Q: What does PBEsol ΔSCF on r2SCAN+rVV10 geometries give for a C atom (in C8H20N2OTa; bonded to 3 H and C; C-C 1.53 Å; one of 3 alike) of the adsorbed product of the step O-Ta(NtBu)(NEt2)2* + H2O → O-Ta(NtBu)(NEt2)(OH)* + HNEt2 (earlier: Ta(NtBu)(NEt2)3 binds at O-H and loses NEt2 as HNEt2) on hydroxylated monoclinic HfO2(-111), with 2.3 terminal OH and 2.3 bridging OH per nm² (coverage 0.76 per nm²) (remark: not checked against measurements; the product may have lower forms)?
A: The core-level C 1s binding-energy shift (relative to C bonded to 3 H and C in gaseous Ta(NtBu)(NEt2)3, C-C 1.53 Å) is -0.24 eV.